Simulation summary

* Ge(100)-(2×1), with one H on each dimer atom, reaction Ge-H* + AlMe2(OiPr) → Ge-Me* + AlHMe(OiPr) (ligand's swap with surface hydrogen), 1.28 nm² cell: HSE06-D3(BJ)//r²SCAN+rVV10 (remark: not checked against measurements) activation barrier from the adsorbed state 1.13 eV, apparent activation energy (TS relative to the separated reactants) 0.38 eV, backward barrier from the adsorbed products 0.97 eV, maximum uphill energy along the full pathway through desorption, from any state to any later one 1.13 eV